DFT results

Crystal, Symmetry, Case, Functional, Result
Cd5SSeTe3, R3m, +0.8% strain applied along the [0001] axis, PBEsol, wavenumber of the lowest-lying optical phonon at the Brillouin zone centre (negative if imaginary) 20.89 1/cm
AsIn4P2Sb, I-42m, -, PET-OMAD-S (machine-learned potential), wavenumber of the lowest-lying optical phonon at the Brillouin zone centre (negative if imaginary) 52.88 1/cm; average κL at 300 K 13.80 W m⁻¹ K⁻¹; lattice thermal conductivity κ⊥ (normal to c) at 300 K 14.54 W m⁻¹ K⁻¹; c-axis lattice thermal conductivity at 300 K 12.32 W m⁻¹ K⁻¹; direction-averaged lattice contribution to the thermal conductivity at 300 K with every element isotopically pure 13.84 W m⁻¹ K⁻¹
GeSn, C2/m, under 6 GPa pressure, PET-OMat-S (machine-learned potential), wavenumber of the lowest-lying optical phonon at the Brillouin zone centre (negative if imaginary) 28.83 1/cm
Cd3ZnO4, P-43m, "+1% biaxial strain in the (110) plane, other dimensions held", WC, wavenumber of the lowest-lying optical phonon at the Brillouin zone centre (negative if imaginary) 76.69 1/cm
Au2AlBSe4, I-4, -, r2SCAN, wavenumber of the lowest-lying optical phonon at the Brillouin zone centre (negative if imaginary) -28.11 1/cm
Hg3Te5Zn2, R3m, -, r2SCAN, wavenumber of the lowest-lying optical phonon at the Brillouin zone centre (negative if imaginary) 17.02 1/cm; lattice thermal conductivity κ⊥ (normal to c) at 300 K 1.221 W m⁻¹ K⁻¹
Al3La2Pt, R-3m, under 2 GPa pressure, PBEsol, wavenumber of the lowest-lying optical phonon at the Brillouin zone centre (negative if imaginary) 87.34 1/cm
C15 Co2Nb, Fd-3m, "biaxial ε∥ = +2%, (001) plane", PBEsol, wavenumber of the lowest-lying optical phonon at the Brillouin zone centre (negative if imaginary) -80.04 1/cm
GePdS4, P2/m, -, r2SCAN+rVV10, wavenumber of the lowest-lying optical phonon at the Brillouin zone centre (negative if imaginary) 129.9 1/cm
Cs2F5Zn, P4/mmm, "biaxial ε∥ = -2%, (001) plane", PBEsol, wavenumber of the lowest-lying optical phonon at the Brillouin zone centre (negative if imaginary) 56.07 1/cm
Al2Ta2Ti, P4/mbm, -, MACE-MPA-0 (machine-learned potential), wavenumber of the lowest-lying optical phonon at the Brillouin zone centre (negative if imaginary) 69.31 1/cm
Hg3La4Zn, P4/mmm, under 8 GPa pressure, MACE-MPA-0 (machine-learned potential), wavenumber of the lowest-lying optical phonon at the Brillouin zone centre (negative if imaginary) 42.09 1/cm
Al5GaSb6, P-4m2, -, r2SCAN, wavenumber of the lowest-lying optical phonon at the Brillouin zone centre (negative if imaginary) 44.07 1/cm; average κL at 300 K 41.32 W m⁻¹ K⁻¹; lattice thermal conductivity κ⊥ (normal to c) at 300 K 44.90 W m⁻¹ K⁻¹; c-axis lattice thermal conductivity at 300 K 34.14 W m⁻¹ K⁻¹; direction-averaged lattice contribution to the thermal conductivity at 300 K with every element isotopically pure 42.36 W m⁻¹ K⁻¹
Bi4CaO8Sr, Cm, "(100) biaxial strain, ε∥ = +2.4%, ε⊥ = 0", r2SCAN+D3(BJ), wavenumber of the lowest-lying optical phonon at the Brillouin zone centre (negative if imaginary) 32.43 1/cm
1T-SiTe2, P-3m1, "biaxial ε∥ = -1.2%, (0001) plane", r2SCAN+rVV10, wavenumber of the lowest-lying optical phonon at the Brillouin zone centre (negative if imaginary) 85.19 1/cm
Ag2TlBiI4Br2, P1, on the lattice of Na2TlBiI4Br2, r2SCAN, wavenumber of the lowest-lying optical phonon at the Brillouin zone centre (negative if imaginary) 22.62 1/cm; ⟨ε∞⟩ 5.003; n∞ (orientational average) 2.237